Compound  Case  Theory  Remark  Charge state stable throughout the band gap of Si0.75Ge0.25 [e]
Si dangling bond (backed by two Si and one O) with P in place of the Si near the interface of SiO2 on Si0.75Ge0.25(001) strained to Si  located in Si0.75Ge0.25, interface 2 at a distance of 0.8 Å  HSE  one site in one model; shallow levels aren't counted  0.00